Computed values

Formula; Symmetry; Case; Method; Remark; Result
InLaSrO4; I4mm; -; evGW0@r2SCAN; -; calculated lowest direct bandgap 5.533 eV
AlSe; -; free-standing 2D crystal, +2% in-plane biaxial strain; PBEsol; without LO-TO splitting; maximum zone-center phonon frequency (no LO-TO splitting) 448 cm-1